{"compound": "aluminum chromium vanadium oxide (AlCr2V3O12)", "space_group": "C2/m, no. 12", "method": "r2SCAN+U", "bulk modulus B [GPa]": 167}
{"compound": "magnesium aluminum silicide (Mg2Al3Si5)", "space_group": "Pm, no. 6", "method": "DFT (r2SCAN)", "bulk modulus B [GPa]": 68}
{"compound": "CuAu-I Ga0.5Al0.5As", "method": "DFT (r2SCAN)", "bulk modulus B [GPa]": 74}
{"compound": "A15 W3Si", "space_group": "Pm-3n, no. 223", "method": "DFT (r2SCAN)", "bulk modulus B [GPa]": 298}